Computed values

Compound	Symmetry	Case	Functional	Remark	Result
ZrS2I2	P-1	+0.5% biaxial strain in the (001) plane	TASK	-	theoretical smallest direct gap 1.974 eV
Zn2HgSnS4	I-42m	-3% (001) biaxial strain	PBEsol	doubtful: two programs disagree under PBEsol	effective mass of electrons 0.35 m₀
KRbBrI	P4/mmm	+0.8% (110) biaxial strain	PBE0@PBE	-	theoretical smallest direct gap 5.851 eV
CoIr2Mo	Cmcm	+0.75% (001) biaxial strain	LDA	-	electronic DOS in a window of about ±0.2 eV centered on the Fermi energy 0.891 states/eV per atom
ordered Hf0.25Zr0.75Se2	P-4m2	-	r2SCAN	-	harmonic average of the effective mass of holes over crystal directions 0.317 m₀
Mg3TaSe4	Cmmm	-	r2SCAN	-	V/N 20 Å³ per atom
InSc6AlN8	C2/m	-	PET-OMat-S+D3(BJ) (machine-learned potential)	-	Hill-averaged shear modulus GH 144.6 GPa; VRH Young's modulus 351.3 GPa; Poisson's ratio (Voigt–Reuss–Hill average) 0.215; vL (polycrystal) 9.014 km s⁻¹; S-wave velocity of the polycrystalline material 5.433 km s⁻¹; θD from elastic constants 802.0 K
ZrCu2BeS4	Ama2	-	PET-MAD-S 1.6 (machine-learned potential)	-	formation energy per atom -1.1 eV atom⁻¹
Pd3Mn	P63/mmc	-	HSE06	doubtful	spin polarization around the Fermi energy -64.03 %
Mg2Zn3Se3Te2	Cm	-	r2SCAN	-	theoretical electronic band gap 2.0 eV
Hg2GeSe4	I-42m	-	PBEsol	-	effective mass of electrons 0.08 m₀
C10Cl8 (perchloronaphthalene)	P21/c	-	rVV10	without LO-TO splitting	highest optical phonon frequency at Γ 1494 1/cm
AgCuSb2O4	P1	-	GW (G₀W₀@PBEsol)	-	theoretical electronic band gap 2.1 eV
GeSeTe	-	2D slab, biaxial strain ε∥ = +0.5%	vdW-DF-cx	doubtful	workfunction 5.4 eV
Zn2BeSeTe2	P3m1	-	TPSSh	-	theoretical electronic band gap 1.7 eV
NiPt4RuGe4	Amm2	-	AM05	doubtful: it includes the strain energy of another functional's geometry	formation energy per atom -0.3 eV atom⁻¹
IrCs4S4	C2/m	+3% axial strain along [100] at fixed cross-section	r2SCAN+D3(BJ)	not the ground state	largest local magnetic moment (spin contribution) 1.381 Bohr magnetons; ΔE vs. the undeformed cell 3.286 meV atom⁻¹; uniaxial stress (+ tensile, − compressive) 0.970 GPa
FePSe4	C2/m	-	LDA	doubtful: it includes the strain energy of another functional's geometry	formation energy per atom -0.2 eV atom⁻¹
Bi4S2TeSeCl4	Cm	-	rev-vdW-DF2	-	V/N 30 Å³ per atom
Ni3Mn3Li5Mg	Imm2	-	r2SCAN	doubtful: it includes the strain energy of another functional's geometry	formation energy per atom 0.2 eV atom⁻¹
AlCoIrTi	F-43m	-	MACE-MPA-0 (machine-learned potential)	-	V/N 14 Å³ per atom
Ga2ScYN4	I-4m2	-	HSE06	-	V/N 11 Å³ per atom
PbSrCl6	R-3m	-	r2SCAN+D3(BJ)	-	V/N 34 Å³ per atom
AgTa	Pm-3m	at the lattice parameters of TaRu	AM05	-	spectral reflectance at 589 nm 59.60 %; n(589 nm) 2.231; k (589 nm) 3.413; n(193 nm) 2.351; k (193 nm) 2.319